DFT results

Q: What does PET-OMat-S (machine-learned potential) give for S2Se3TeTi3 (Cm) (remark: doubtful: it includes the strain energy of another functional's geometry)?
A: The energy of mixing from Ti3S5Te and Ti3Se5Te in the P31m structure is -4.233 meV/atom.